Calculated properties

amorphous SiO2 with 4.1 OH per nm², band of the symmetric C-H stretch of CH3 bonded to O (the lower in wavenumber of 2 such; one mode per cell) at the reacting site after the step O-H* + O-Hf(OMe)3* → (O)2Hf(OMe)2* + MeOH (earlier: Hf(OMe)4 monomer binds at O-H and loses OMe as MeOH), 1.5 nm² cell | r2SCAN+rVV10 (remark: one small patch, and a learned potential made the glass; the product may have lower forms) | mean length of the stretching bonds: 1.101 Å | Cartesian force constant between the bond's two atoms (along the bond): 27.7 eV/Å²